Simulation summary

## Hf4Fe7Ge6 (Im-3m)
DFT-PBE results
largest spin moment on one atom: 1.170 μB

## Li5Ag3MnO6 (Cc)
DFT-r2SCAN results
largest spin moment on one atom: 2.780 μB

## Cd3FeCoO6 (R-3c)
DFT-r2SCAN results
largest spin moment on one atom: 4.060 μB

## Zn2Cr3CoO8 (C2/m)
DFT-r2SCAN results
largest spin moment on one atom: 2.870 μB